Calculated properties

Calculations on a Hf-on-Sc substitution (Hf<sub>Sc</sub>) (site 3 of 3) in tetragonal Sc<sub>5</sub>Pt<sub>4</sub>Sn intermetallic (space group No. 123) (1 in 20) with r²SCAN yield a lattice constant a of 3.281 Å, a ⟨d<sub>NN</sub>⟩ (dopant site, 13-fold coordination) of 3.099 Å and a per-atom volume change ΔV/V<sub>0</sub> of -0.009 %.